r2SCAN gives the (100) As23Ir8Se surface [Pm, monoclinic] (remark: may be polar) a γ_surf of 1.1 J/m^2.